Simulation summary

Compound	Space group	System	Theory	Remark	A_iso(³¹P) [MHz]	b(³¹P) (A∥ = a + 2b) [MHz]
cubic InP	No. 216	O_{P}–N_{P}, charge 0, spin 1/2, about Cs symmetry, nucleus: P with 4 In at 2.56 Å, 6.55 Å from the atom with the most spin, mean of 2 alike	PBEsol on HSE06 geometries	the isotropic part lacks core polarization; in a test radical the isotropic part was over 25% off the all-electron value	38.0	3.70
zinc-blende GaP	F-43m	Pd on Ga's site, charge 0, spin 3/2, about Td symmetry, nucleus: P with 4 Ga at 2.36 to 2.37 Å, 5.94 Å from the atom with the most spin, mean of 12 alike	DD-PBE0 on HSE06 geometries	the ground state is unsure; the isotropic part lacks core polarization	14.2	4.12
wurtzite GaN	-	P_{N}–Cd_{Ga}, charge 0, spin 1/2, about Cs symmetry, nucleus: P with 3 Ga at 2.22 to 2.23 Å and 1 Cd at 2.42 Å, part of the defect and with the most spin	PBEsol on HSE06 geometries	the isotropic part lacks core polarization; in a test radical the isotropic part was over 25% off the all-electron value	112	159
4H-SiC	P63mc	F on C's site next to P on C's site, 4H polytype, charge +1, spin 1/2, on the quasi-cubic site of C and the quasi-cubic site of C, about C1 symmetry, nucleus: P with 4 Si at 2.16 to 2.24 Å, part of the defect, 3.54 Å from the atom with the most spin	r2SCAN on HSE06 geometries	the isotropic part lacks core polarization	59.6	6.42
Si₂N₂O	No. 36	P_{Si}–B_{Si}, charge +1, spin 1/2, about C1 symmetry, nucleus: P with 1 O at 1.56 Å and 3 N at 1.63 to 1.66 Å, part of the defect, 4.17 Å from the atom with the most spin	PBEsol on HSE06 geometries	not fully relaxed; the isotropic part lacks core polarization; in a test radical the isotropic part was over 25% off the all-electron value	2.99	0.63